crystal	system	functional	remark	log10 of net reaction events per site per second at 150 °C, disregarding competing reactions	log10 of net reaction events per site per second at 250 °C, disregarding competing reactions	log10 of net reaction events per site per second at 350 °C, disregarding competing reactions	log10 of net reaction events per site per second at 450 °C, disregarding competing reactions
Cl-terminated monoclinic HfO2(-111) (2.3 terminal and 6.9 bridging Cl nm⁻²)	reaction Cl* + Hf(MeCp)2Me(OMe) → OMe* + Hf(MeCp)2MeCl (Hf(MeCp)2Me(OMe) = methoxo(methyl)bis(methylcyclopentadienyl)hafnium), 1.31 nm² supercell, gas pressure 10 Pa	transition-state theory on HSE06-D3(BJ)//r²SCAN+rVV10	r2SCAN+rVV10 missed its lab check on sticking probabilities; includes the strain of a crowded layer; with estimated vibrations	-18.1	-15.5	-13.6	-12.3